{"formula": "amorphous In-Ga-Zn oxide (In:Ga:Zn = 1:3:2)", "case": "O atom (bonded to 3 Ga; 3.04 Å from the defect) at an O vacancy (charge +2; the missing O was bonded to 3 Ga; nearest metals Ga at 1.9 Å, Ga at 2.1 Å, Ga at 2.4 Å, Ga at 3.3 Å and Ga at 3.3 Å)", "xc": "DFT (r2SCAN)", "remark": "not checked against measurements; a learned potential made the glass; includes a lasting rearrangement of the glass; without the cell's charged background, about 0.2 eV higher per unit of positive charge; with the core hole its sign may differ", "initial-state O 1s core-level binding energy shift relative to the O average in the defect-free film [eV]": 0.02, "initial-state O 1s core-level shift (CLS) from the same atom's binding energy in the pristine structure [eV]": -0.10}
{"formula": "amorphous gallium zinc oxide with an atomic Ga:Zn ratio of 2:1", "case": "O atom (bonded to 2 Ga and 1 Zn; 3.77 Å from the defect) at an O vacancy holding one H (charge -1; as H on metal; the missing O was bonded to 2 Ga and 1 Zn; nearest metals Ga at 1.6 Å, Zn at 1.8 Å, Ga at 3.1 Å, Zn at 3.4 Å and Ga at 3.5 Å)", "xc": "DFT (r2SCAN)", "remark": "not checked against measurements; a learned potential made the glass; metals trap two of the electrons; without the cell's charged background, about 0.2 eV higher per unit of positive charge; with the core hole its sign may differ", "initial-state O 1s core-level binding energy shift relative to the O average in the defect-free film [eV]": 0.08, "initial-state O 1s core-level shift (CLS) from the same atom's binding energy in the pristine structure [eV]": -0.06}
{"formula": "amorphous InGaZnO4 cooled from the melt at 3 K/ps", "case": "O atom (bonded to 1 In and 2 Ga; 1.99 Å from the defect) at an O vacancy (charge +2; the missing O was bonded to 2 In and 1 Ga; nearest metals Ga at 2.3 Å, In at 2.5 Å, Zn at 2.6 Å, In at 2.9 Å and Zn at 3.2 Å)", "xc": "DFT (r2SCAN)", "remark": "not checked against measurements; a learned potential made the glass; includes a lasting rearrangement of the glass; without the cell's charged background, about 0.2 eV higher per unit of positive charge; with the core hole its sign may differ", "initial-state O 1s core-level binding energy shift relative to the O average in the defect-free film [eV]": 0.30, "initial-state O 1s core-level shift (CLS) from the same atom's binding energy in the pristine structure [eV]": 0.24}
{"formula": "amorphous indium gallium oxide with an atomic In:Ga ratio of 2:1", "case": "O atom (bonded to 4 In; 2.89 Å from the defect) at interstitial H (charge -1; as a hydroxyl; nearest metals In at 2.4 Å, Ga at 2.4 Å, In at 2.6 Å, In at 2.6 Å and In at 3.1 Å)", "xc": "DFT (r2SCAN)", "remark": "not checked against measurements; a learned potential made the glass; metals trap two of the electrons, and in HSE06 such forms are almost never as stable as charge +1; includes a lasting rearrangement of the glass; without the cell's charged background, about 0.2 eV higher per unit of positive charge; with the core hole its sign may differ", "initial-state O 1s core-level binding energy shift relative to the O average in the defect-free film [eV]": 0.55, "initial-state O 1s core-level shift (CLS) from the same atom's binding energy in the pristine structure [eV]": 0.14}
{"formula": "In-Ga-Zn oxide (amorphous, 10:1:1 metal atomic ratio)", "case": "O atom (bonded to 2 In, 1 Ga and 1 Zn; 3.59 Å from the defect) at an O vacancy (charge 0; the missing O was bonded to 2 In and 1 Ga; nearest metals Ga at 1.5 Å, In at 1.6 Å, In at 2.3 Å, In at 3.2 Å and In at 3.5 Å)", "xc": "DFT (r2SCAN)", "remark": "not checked against measurements; a learned potential made the glass; with the core hole its sign may differ", "initial-state O 1s core-level binding energy shift relative to the O average in the defect-free film [eV]": 0.52, "initial-state O 1s core-level shift (CLS) from the same atom's binding energy in the pristine structure [eV]": -0.02}
{"formula": "In-Ga-Zn oxide (amorphous, 1:4:1 metal atomic ratio)", "case": "O atom (bonded to 2 In and 1 Ga; 3.85 Å from the defect) at an O vacancy (charge +2; the missing O was bonded to 2 Ga and 1 Zn; nearest metals Zn at 2.0 Å, Ga at 2.4 Å, Ga at 3.0 Å, Zn at 3.5 Å and In at 3.6 Å)", "xc": "DFT (r2SCAN)", "remark": "not checked against measurements; a learned potential made the glass; without the cell's charged background, about 0.2 eV higher per unit of positive charge; with the core hole its sign may differ", "initial-state O 1s core-level binding energy shift relative to the O average in the defect-free film [eV]": 0.00, "initial-state O 1s core-level shift (CLS) from the same atom's binding energy in the pristine structure [eV]": -0.24}
{"formula": "amorphous Ga2O3", "case": "O atom (bonded to 3 Ga; 3.45 Å from the defect) at an O vacancy (charge 0; the missing O was bonded to 3 Ga; nearest metals Ga at 1.7 Å, Ga at 1.7 Å, Ga at 2.1 Å, Ga at 3.1 Å and Ga at 3.2 Å)", "xc": "DFT (r2SCAN)", "remark": "not checked against measurements; a learned potential made the glass; with the core hole its sign may differ", "initial-state O 1s core-level binding energy shift relative to the O average in the defect-free film [eV]": -0.28, "initial-state O 1s core-level shift (CLS) from the same atom's binding energy in the pristine structure [eV]": -0.36}
{"formula": "amorphous indium zinc oxide with an atomic In:Zn ratio of 1:2", "case": "O atom (bonded to 1 In and 3 Zn; 2.82 Å from the defect) at an O vacancy (charge +2; the missing O was bonded to 2 In and 2 Zn; nearest metals Zn at 2.2 Å, Zn at 2.7 Å, In at 2.8 Å, In at 3.0 Å and Zn at 3.1 Å)", "xc": "DFT (r2SCAN)", "remark": "not checked against measurements; a learned potential made the glass; without the cell's charged background, about 0.2 eV higher per unit of positive charge; with the core hole its sign may differ", "initial-state O 1s core-level binding energy shift relative to the O average in the defect-free film [eV]": 0.29, "initial-state O 1s core-level shift (CLS) from the same atom's binding energy in the pristine structure [eV]": 0.31}
{"formula": "In-Ga-Zn oxide (amorphous, 2:1:3 metal atomic ratio)", "case": "O atom (bonded to 4 Zn; 3.35 Å from the defect) at an O vacancy holding two H (charge +2; as one H on metal and a hydroxyl; the missing O was bonded to 2 In and 2 Zn; nearest metals In at 2.1 Å, In at 2.2 Å, Zn at 2.6 Å, Zn at 3.1 Å and Zn at 3.2 Å)", "xc": "DFT (r2SCAN)", "remark": "not checked against measurements; a learned potential made the glass; without the cell's charged background, about 0.2 eV higher per unit of positive charge; with the core hole its sign may differ", "initial-state O 1s core-level binding energy shift relative to the O average in the defect-free film [eV]": 0.81, "initial-state O 1s core-level shift (CLS) from the same atom's binding energy in the pristine structure [eV]": 0.47}
{"formula": "amorphous Ga-Zn oxide (Ga:Zn = 5:1)", "case": "O atom (of a hydroxyl; neighbours Ga at 1.93 Å (which has 4 O), Zn at 2.18 Å (3 O), Ga at 2.23 Å (5 O); H at 1.008 Å; 1.01 Å from the defect) at interstitial H (charge -1; as a hydroxyl; nearest metals Ga at 2.4 Å, Ga at 2.6 Å, Zn at 2.6 Å, Ga at 2.7 Å and Zn at 2.9 Å)", "xc": "DFT (r2SCAN)", "remark": "not checked against measurements; a learned potential made the glass; metals trap two of the electrons; includes a lasting rearrangement of the glass; without the cell's charged background, about 0.2 eV higher per unit of positive charge; with the core hole its sign may differ", "initial-state O 1s core-level binding energy shift relative to the O average in the defect-free film [eV]": 1.24, "initial-state O 1s core-level shift (CLS) from the same atom's binding energy in the pristine structure [eV]": 1.18}
{"formula": "In-Ga-Zn oxide (amorphous, 2:3:1 metal atomic ratio)", "case": "O atom (bonded to 1 In and 2 Ga; 3.40 Å from the defect) at interstitial H (charge -1; as H on metal; nearest metals Ga at 1.7 Å, Zn at 1.8 Å, Ga at 2.7 Å, Ga at 3.1 Å and In at 3.2 Å)", "xc": "DFT (r2SCAN)", "remark": "not checked against measurements; a learned potential made the glass; usually not the lowest form at this charge; without the cell's charged background, about 0.2 eV higher per unit of positive charge; with the core hole its sign may differ", "initial-state O 1s core-level binding energy shift relative to the O average in the defect-free film [eV]": 0.21, "initial-state O 1s core-level shift (CLS) from the same atom's binding energy in the pristine structure [eV]": -0.02}
{"formula": "amorphous indium zinc oxide with an atomic In:Zn ratio of 5:1", "case": "O atom (bonded to 4 In; 3.95 Å from the defect) at interstitial H (charge -1; as a hydroxyl; nearest metals In at 2.6 Å, In at 2.6 Å, In at 2.7 Å, Zn at 2.9 Å and In at 2.9 Å)", "xc": "DFT (r2SCAN)", "remark": "not checked against measurements; a learned potential made the glass; it may ionize in a larger cell; metals trap two of the electrons, and in HSE06 such forms are almost never as stable as charge +1; includes a lasting rearrangement of the glass; without the cell's charged background, about 0.2 eV higher per unit of positive charge; with the core hole its sign may differ", "initial-state O 1s core-level binding energy shift relative to the O average in the defect-free film [eV]": 0.35, "initial-state O 1s core-level shift (CLS) from the same atom's binding energy in the pristine structure [eV]": 0.14}